{"compound": "As1 Ba2 Cl2 Cs1", "space_group": "P6̄m2, hexagonal", "method": "DFT-PBE", "remark": "without LO-TO splitting", "highest zone-center phonon frequency [cm-1]": 160}